First-principles data

The reaction N-H* + MoCl5 → N-MoCl4* + HCl at a full inhibitor layer of 1,2-ethanedithiol (bound by ethanedithiol + NH2* → C2H5S2* + NH3; 3.4 per nm²) on non-crystalline Si3N4 with 4.3 surface NH2 and 4.3 surface NH per square nanometer (A = 1.16 nm², P = 10 Pa) was studied in transition-state theory on rev-vdW-DF2//r²SCAN+rVV10 (remark: not checked against measurements; its edge-sharing tetrahedra may be unusually reactive; one patch of a glass that a learned potential made; the reference layer relaxed to a lower form; the slab has a lower form; with estimated vibrations), where its lg(k/s⁻¹) for the reaction starting from the adsorbed state, 400 °C equals -5.0. The reaction RuCp2 → Ru(C5H5)* + C5H5* (RuCp2 = bis(cyclopentadienyl)ruthenium) on amorphous Al2O3 film surface with an areal OH density of 7.2/nm² (A = 1.11 nm², P = 10 Pa) was studied in transition-state theory on ωB97M-V//r²SCAN+rVV10 (remark: r2SCAN+rVV10 missed its lab check on sticking probabilities; a higher saddle may lie on the way; one patch of a glass that a learned potential made; the saddle covers only part of the step; the saddle may be that of another motion; the slab has a lower form; with estimated vibrations), where its lg(k/s⁻¹) for the reaction starting from the adsorbed state, 250 °C equals -21.7. Within transition-state theory on optB88-vdW//r²SCAN+rVV10, the reaction [C2H5O]* + Ru(tmm)(CO)3 → [C2H5O]Ru(tmm)(CO)2* + CO (Ru(tmm)(CO)3 = tricarbonyl(trimethylenemethane)ruthenium) at a full inhibitor layer of ethanol (bound by EtOH → C2H5O* + ½ H2; 5.7 per nm²) on bare Ru(0001) (1.57 nm² cell, gas at 10 Pa) (remark: not checked against measurements; from a constrained structure, not a true saddle; with estimated vibrations) is found to have a lg(k/s⁻¹) for the reaction starting from the adsorbed state, 250 °C of -23.5. The reaction CoCp(CO)2 → Co(C5H5)(CO)* + CO (CoCp(CO)2 = dicarbonyl(cyclopentadienyl)cobalt) on amorphous SiO2 film surface with an areal OH density of 4.1/nm² (A = 1.45 nm², P = 10 Pa) was studied in transition-state theory on optB88-vdW//r²SCAN+rVV10 (remark: r2SCAN+rVV10 missed its lab check on sticking probabilities; one patch of a glass that a learned potential made; the slab has a lower form; with estimated vibrations), where its lg(k/s⁻¹) for the reaction starting from the adsorbed state, 250 °C equals -8.2. Within transition-state theory on ωB97M-V//r²SCAN+rVV10, the reaction [C5H7O2]* + HfCp(NMe2)3 → NMe2* + [C5H7O2]Hf(C5H5)(NMe2)2* (HfCp(NMe2)3 = (cyclopentadienyl)tris(dimethylamido)hafnium) at a full inhibitor layer of acetylacetone (enol) (bound by Hacac + OH* → C5H7O2* + H2O; 3.3 per nm²), less one molecule per cell, on amorphous HfO2 film surface with an areal OH density of 6.7/nm² (A = 1.19 nm², P = 10 Pa) (remark: not checked against measurements; a higher saddle may lie on the way; from a constrained structure, not a true saddle; one patch of a glass that a learned potential made; with estimated vibrations) is found to have a lg(k/s⁻¹) for the reaction starting from the adsorbed state, 250 °C of -13.5.